Calculated properties

formula & case & theory & remark & out-of-plane IR intensity per cell [km/mol] \\
\hline
amorphous InGaZnO4 with 6.9 OH per nm² & band of the O-H stretch of hydrogen-bonded OH bonded to Ga and In (one mode per cell) at the reacting site after the step O-AlCl2* + H2O → O-AlCl(OH)* + HCl (earlier: AlCl3 monomer binds at O-H and loses Cl as HCl), 1.2 nm² cell & rev-vdW-DF2 & not checked against measurements; one small patch, and a learned potential made the glass; the product may have lower forms & 9.9 \\